Computed values

cubic HfC (hafnium carbide) (space group Fm-3m), under uniaxial tension along [110], all other stress components relaxed; r2SCAN; E (small strain): 461 GPa
BN (space group P63/mmc), layered hexagonal structure, in tension along [2-1-10], other stresses relaxed; r2SCAN+rVV10; E (small strain): 884 GPa
HfS2 (space group P-3m1), 1T polytype, in tension along [10-10], other stresses relaxed; r2SCAN+rVV10; E (small strain): 146 GPa
cubic NbC (niobium carbide) (space group Fm-3m), under uniaxial tension along [110], all other stress components relaxed; r2SCAN; E (small strain): 489 GPa